Relaxed structures from a DFT study of amorphous Ta54Ti36N10; melt-quenched

They can include metastable forms, forms that only their symmetry keeps from distorting, and reference structures, such as a clean host or a free molecule. Many lattices were held, and may come from another functional. Learned potentials proposed many of the starting structures, and made any amorphous part.

A cell of the glass (14 N, 76 Ta and 50 Ti atoms), relaxed in PBEsol with its volume free:
140
Lattice="13.1327 0 0 0 13.1327 0 0 0 13.1327" pbc="T T T"
Ta 10.235 2.156 0.179
Ti 6.423 7.113 0.247
N 10.388 6.825 0.335
Ti 3.675 5.83 0.351
Ti 4.558 10.277 0.606
Ta 8.305 12.836 0.594
Ti 12.92 0.716 0.675
Ti 9.875 10.398 0.736
Ta 2.092 11.611 0.824
Ta 7.421 9.726 1.019
Ta 12.409 11.017 1.165
Ti 8.031 3.282 1.332
Ti 12.037 7.862 1.396
Ti 1.959 1.566 1.493
Ta 5.718 4.644 1.513
Ta 5.822 1.611 1.646
Ti 10.967 5.313 1.655
Ti 12.776 3.184 1.755
N 5.114 6.681 1.85
Ta 2.403 8.08 1.804
N 11.503 1.68 1.884
Ta 1.007 5.524 1.918
Ta 9.114 7.501 1.852
Ti 5.998 11.897 2.204
Ta 10.656 12.946 2.212
Ti 3.682 0.135 2.553
Ta 3.67 3.227 2.585
Ti 5.405 8.695 2.648
N 12.324 6.32 2.811
Ta 0.634 9.765 3.05
N 6.896 10.162 3.08
Ta 7.973 1.059 3.161
Ti 10.301 2.703 3.22
Ti 6.703 6.536 3.236
Ta 10.801 9.621 3.214
Ta 3.384 10.564 3.172
Ti 1.081 12.428 3.241
Ta 8.564 11.46 3.322
N 8.305 3.126 3.398
Ti 8.884 5.076 3.375
Ta 3.861 5.976 3.427
Ti 12.645 1.374 3.703
Ti 6.322 3.628 3.794
N 4.739 12.099 3.819
Ti 1.48 3.91 3.93
Ti 12.188 4.636 4.082
Ti 10.759 7.047 4.112
Ta 0.545 7.311 4.135
Ta 8.104 8.766 4.188
Ta 5.5 0.835 4.644
Ta 2.138 1.435 4.579
Ti 12.095 11.664 4.696
Ta 3.082 8.33 4.811
Ti 6.039 10.902 4.797
Ta 10.076 0.51 4.909
Ta 3.901 3.166 5.345
Ta 8.279 2.888 5.524
Ti 5.694 7.857 5.481
Ta 1.41 10.486 5.548
Ta 3.413 12.301 5.481
N 4.136 6.612 5.573
Ta 7.848 6.261 5.674
Ta 12.045 8.994 5.847
Ta 9.691 10.739 5.751
Ta 10.115 4.791 5.862
Ta 2.279 5.653 5.858
Ta 11.642 2.423 6.03
Ti 5.446 5.154 6.141
Ta 7.844 13.106 6.098
Ta 12.503 6.278 6.408
Ti 0.651 0.219 6.582
Ta 1.056 3.158 6.674
Ta 4.466 9.739 6.861
Ta 7.508 9.746 6.917
Ta 9.805 7.459 7.224
Ta 1.485 8.363 7.348
Ta 5.615 12.423 7.294
Ti 10.848 12.842 7.288
Ti 6.151 2.373 7.414
Ta 3.344 1.169 7.505
Ti 12.952 10.851 7.652
Ta 3.849 6.863 7.84
Ta 9.305 2.014 7.904
Ta 3.554 3.921 7.905
Ta 11.498 4.468 8.105
Ti 8.385 4.892 8.055
Ti 2.723 11.307 8.055
Ta 10.417 10.016 8.232
Ta 1.218 5.509 8.329
Ta 6.508 7.525 8.26
Ti 8.581 11.922 8.505
N 5.203 0.95 8.58
Ti 12.075 1.692 8.65
Ta 12.289 7.878 8.841
N 8.585 6.804 8.857
Ti 5.804 4.766 9.093
Ta 6.265 10.636 9.247
N 12.131 10.009 9.415
Ta 1.26 12.992 9.426
Ta 1.587 2.636 9.522
Ti 3.978 9.141 9.473
Ti 6.967 0.492 9.604
Ta 8.626 8.799 9.605
Ti 11.606 12.085 9.818
Ti 10.263 6.218 9.935
Ti 4.318 12.81 9.907
Ti 0.899 10.019 10.035
Ta 4.716 2.374 10.127
Ta 1.867 7.45 10.104
Ta 7.866 3.185 10.218
Ti 10.517 3.465 10.324
Ta 9.623 0.843 10.445
Ti 13.014 4.904 10.411
Ti 3.021 4.805 10.617
Ta 7.594 6.295 10.671
Ta 4.861 6.8 10.688
N 2.869 2.839 11.188
Ta 12.485 1.607 11.296
Ta 8.723 11.038 11.304
Ta 6.394 8.98 11.371
Ta 11.369 9.772 11.376
Ti 3.108 11.138 11.374
N 3.029 6.561 11.679
Ta 2.288 0.879 11.755
Ta 0.349 11.96 11.847
Ti 11.771 7.121 11.907
Ta 6.236 11.685 11.999
Ti 6.194 4.407 12.08
Ti 6.961 1.646 12.27
Ta 9.092 8.127 12.295
Ti 3.371 8.474 12.29
N 8.129 3.306 12.408
Ta 10.826 12.56 12.478
Ta 11.982 4.264 12.565
Ta 9.139 5.148 12.578
Ta 1.146 6.424 12.627
Ta 1.455 3.534 12.719
Ta 0.803 9.25 12.841
Ti 4.461 13.116 12.916
Ta 4.098 2.874 12.958

A cell of the glass (14 N, 76 Ta and 50 Ti atoms), relaxed in PBEsol with its volume free:
140
Lattice="13.1486 0 0 0 13.1486 0 0 0 13.1486" pbc="T T T"
Ti 1.828 11.753 0.045
Ta 0.637 4.552 0.084
Ta 4.561 7.604 0.146
Ta 7.505 9.531 0.157
Ta 4.503 10.788 0.19
Ti 5.649 4.783 0.326
Ti 3.181 5.18 0.312
Ti 9.053 12.363 0.281
Ta 10.166 1.641 0.447
Ta 12.186 12.444 0.605
Ta 2.756 2.502 0.692
Ti 10.908 4.229 0.651
Ta 8.257 4.022 0.782
Ti 9.918 6.783 0.989
Ta 6.19 12.658 1.045
Ta 1.323 7.248 1.075
Ta 5.439 2.306 1.281
Ta 10.522 10.239 1.435
Ti 12.793 2.316 1.593
Ti 7.027 6.512 1.698
Ta 3.612 13.112 1.813
Ti 3.09 9.055 1.956
Ti 0.561 9.992 2.015
Ta 8.044 1.204 2.341
Ta 5.836 9.047 2.342
Ta 12.265 5.596 2.39
Ta 7.955 11.112 2.449
Ta 1.02 13.011 2.438
Ti 8.669 8.426 2.608
Ta 1.688 4.682 2.711
Ta 4.144 6.617 2.691
Ta 10.393 13.026 2.833
Ta 11.697 8.259 2.985
N 6.79 12.791 3.11
Ti 10.349 2.871 3.227
Ta 9.405 5.551 3.172
Ta 7.256 3.747 3.333
Ta 4.384 3.987 3.344
Ta 2.078 2.19 3.48
Ti 5.576 1.237 3.702
Ta 2.466 10.938 3.658
Ti 1.621 7.303 3.822
Ti 12.335 11.163 3.821
Ta 5.312 11.447 3.861
N 11.156 4.765 4.062
N 2.929 5.623 4.123
Ta 12.56 0.952 4.235
Ta 9.867 10.37 4.168
Ta 6.545 6.498 4.297
Ta 12.814 3.623 4.617
Ti 4.25 8.761 4.624
Ta 3.208 0.037 4.718
Ti 7.247 9.386 4.769
Ta 7.995 12.475 4.829
Ti 9.257 7.408 5.116
Ta 12.231 6.41 5.168
Ta 0.83 9.348 5.315
Ti 8.568 1.862 5.435
Ti 1.703 5.163 5.713
Ta 3.726 2.473 5.769
Ta 10.021 4.37 5.845
Ta 4.317 5.534 5.833
N 0.996 7.161 5.784
Ta 0.951 12.168 5.779
Ti 6.265 3.434 5.94
N 7.395 7.637 5.879
Ta 11.165 8.821 5.957
Ta 10.762 12.832 5.976
Ta 5.649 0.361 6.22
Ta 1.142 1.939 6.412
Ta 3.724 10.778 6.447
Ta 11.522 2.229 6.657
Ta 6.517 10.947 6.71
Ti 7.623 5.739 6.779
Ta 2.702 7.891 6.836
Ta 5.515 7.905 6.774
Ta 9.33 10.795 6.833
N 7.07 1.873 6.942
N 4.56 3.785 7.169
Ta 12.368 10.702 7.188
Ti 12.977 4.539 7.456
Ta 10.581 6.532 7.522
Ta 2.944 0.063 7.609
Ta 0.069 7.585 7.703
Ta 8.198 8.424 7.689
Ti 8.037 0.234 7.83
N 9.209 4.909 7.777
Ti 8.149 3.2 8.08
Ti 5.302 2.101 8.216
Ti 2.685 3.414 8.182
Ti 1.646 10.459 8.244
Ti 0.098 13.107 8.325
Ti 5.562 4.713 8.608
Ti 5.41 9.848 8.823
Ta 10.35 1.524 8.922
Ti 2.297 5.944 8.879
Ti 10.732 9.433 8.932
Ti 10.799 12.091 8.93
Ta 5.403 12.535 8.922
Ti 10.661 4.191 9.034
N 1.111 4.249 9.128
Ta 8.146 10.988 9.19
Ta 13.047 2.479 9.35
N 1.769 12.218 9.273
Ti 8.417 5.925 9.396
Ta 6.026 7.204 9.383
Ti 3.147 8.422 9.57
N 7.282 12.845 9.743
Ti 2.292 0.885 10.116
Ta 12.852 5.455 10.11
Ta 10.74 7.271 10.101
Ti 6.729 1.574 10.231
Ta 0.055 8.562 10.351
Ta 3.368 11.384 10.496
Ta 8.075 8.83 10.569
Ti 0.341 11.43 10.64
Ta 8.994 0.152 10.825
Ti 1.946 3.684 10.981
Ta 6.927 4.272 11.038
Ta 4.428 5.819 11.041
Ta 11.745 0.359 11.141
Ti 9.29 2.874 11.207
Ti 4.535 3.061 11.27
Ta 5.27 9.125 11.314
Ti 1.813 6.607 11.519
Ta 10.308 10.912 11.456
Ta 6.56 11.678 11.471
Ta 9.783 5.452 11.716
N 2.844 1.967 11.782
Ti 12.027 3.07 11.773
Ta 4.296 0.399 12.172
Ta 7.229 6.83 12.167
Ta 2.326 9.338 12.199
Ti 0.975 1.209 12.427
N 0.619 8.044 12.377
Ti 10.021 8.469 12.386
Ti 7.244 1.646 12.62
Ti 12.215 6.737 12.634
Ti 12.66 9.67 12.84
N 12.153 1.316 12.987

A cell of the glass (14 N, 76 Ta and 50 Ti atoms), relaxed in PBEsol with its volume free:
140
Lattice="13.1577 0 0 0 13.1577 0 0 0 13.1577" pbc="T T T"
Ta 2.102 3.814 0.042
Ta 12.742 10.685 0.246
Ta 12.235 7.632 0.302
Ti 6.691 8.124 0.303
Ti 11.356 1.023 0.491
Ta 10.049 9.203 0.545
Ta 6.278 0.909 0.689
Ti 3.631 1.52 0.835
Ti 5.143 3.815 0.975
Ta 12.83 4.634 1.008
Ti 1.552 8.48 1.025
Ti 4.197 8.995 1.321
Ti 4.558 11.846 1.288
Ti 8.796 0.467 1.543
Ti 7.814 10.578 1.519
Ti 0.316 2.027 1.705
Ta 8.048 5.059 1.718
Ti 10.175 3.25 1.816
Ti 10.726 6.063 1.812
Ti 2.877 5.975 2.118
Ta 2.01 10.868 2.083
Ta 5.621 6.45 2.335
Ti 12.997 12.571 2.328
Ti 10.438 11.414 2.374
N 9.39 9.564 2.49
Ta 8.258 7.76 2.556
N 6.29 4.472 2.742
Ta 2.327 3.209 2.821
Ta 0.24 6.757 2.828
Ta 7.22 2.568 2.868
N 8.533 12.05 2.855
Ta 2.49 0.281 3.025
Ti 12.96 9.738 3.026
Ti 6.54 12.454 2.97
N 9.19 1.787 3.082
Ta 11.217 1.219 3.32
Ti 5.877 9.13 3.346
Ti 10.79 8.422 3.467
N 11.568 6.368 3.688
Ti 2.533 8.502 3.749
Ta 4.836 1.307 3.788
Ta 12.289 4.132 3.907
Ti 4.647 4.172 3.856
Ta 4.156 11.161 4.086
Ti 8.527 10.359 4.183
Ti 8.931 0.139 4.422
Ta 9.718 5.879 4.389
N 1.127 3.417 4.562
Ti 7.121 5.122 4.602
Ta 1.964 5.411 4.627
Ta 0.519 1.344 4.66
Ta 9.383 3.158 4.713
N 4.252 9.076 4.717
Ta 1.276 11.461 4.705
Ta 11.661 11.901 4.791
Ti 7.795 7.863 5.146
Ti 4.514 6.979 5.317
Ta 2.98 2.678 5.535
Ti 12.183 6.726 5.619
Ta 6.465 12.327 5.556
Ti 7.2 2.085 5.816
Ta 3.01 12.985 5.943
Ta 10.48 9.197 6.143
Ta 5.807 9.416 6.071
Ta 11.295 1.717 6.159
Ta 1.557 7.44 6.233
Ti 13.118 9.747 6.349
Ta 2.984 9.765 6.358
Ta 0.451 3.738 6.546
Ti 5.417 4.221 6.519
Ta 11.004 4.466 6.739
Ti 10.078 12.118 6.933
Ta 5.012 1.169 6.977
Ta 8.106 10.283 6.97
Ti 12.83 13.042 7.06
N 4.801 6.044 7.249
Ta 9.56 6.842 7.172
Ti 8.099 4.607 7.39
Ti 2.971 5.173 7.38
Ta 6.673 7.08 7.468
Ta 4.93 11.471 7.534
Ta 1.823 1.661 7.787
Ta 7.742 13.126 7.865
Ta 1.657 11.634 8.005
Ta 9.399 2.374 8.202
N 2.099 6.877 8.187
Ta 4.042 7.809 8.167
Ta 0.219 5.794 8.319
Ta 11.85 7.928 8.505
Ta 6.604 2.36 8.649
Ta 1.344 8.862 8.723
Ti 12.147 10.839 8.783
Ta 12.221 2.873 8.916
Ti 3.963 2.956 8.853
Ti 9.461 9.076 8.981
Ta 6.55 9.579 9.118
Ta 10.778 0.299 9.196
Ta 5.633 5.117 9.162
N 10.003 7.097 9.227
Ta 3.531 0.17 9.27
Ta 10.414 5.003 9.458
Ta 3.699 10.455 9.646
Ta 0.388 0.603 9.776
Ta 1.533 3.747 9.844
Ta 8.041 6.645 9.939
Ta 8.873 11.542 9.941
Ti 6.06 12.418 9.946
Ti 2.334 6.385 10.117
Ta 8.071 3.773 10.375
Ta 5.447 7.488 10.62
Ta 1.147 11.282 10.726
N 11.557 3.8 10.828
N 7.038 10.775 10.755
Ta 8.1 0.885 10.961
Ti 10.368 2.24 11.115
Ta 12.804 5.468 11.095
Ti 10.634 7.406 11.13
Ta 0.211 8.437 11.196
Ta 11.114 10.087 11.16
Ti 2.592 1.794 11.324
Ta 3.978 4.602 11.27
Ta 2.974 8.452 11.323
Ta 5.553 2.305 11.423
Ti 8.281 9.274 11.522
Ti 12.081 12.744 11.615
N 6.186 0.322 11.762
Ta 5.382 9.967 11.902
Ta 4.185 12.733 11.91
Ta 12.948 2.635 11.968
Ta 6.548 5.312 12.208
Ti 10.299 4.648 12.372
Ti 7.165 11.836 12.442
N 3.87 2.939 12.569
Ta 2.647 10.566 12.737
Ti 9.847 11.888 12.699
Ti 1.501 6.369 12.862
Ti 8.795 6.803 12.852
Ta 8.022 2.947 13.076
Ta 4.239 6.666 13.063
Ti 1.38 13.135 13.152
